First-principles data

At the r2SCAN+rVV10 level, Sr3Sb2Te2S4 (space group R-3m, rhombohedral) shows a modulus of elasticity in shear of 24.0 GPa, a Young modulus of 59.8 GPa, a Poisson coefficient of 0.24, a volumetric mass density of 4.69 g cm⁻³, a bulk modulus of elasticity of 37.6 GPa and a universal anisotropic index of 0.99.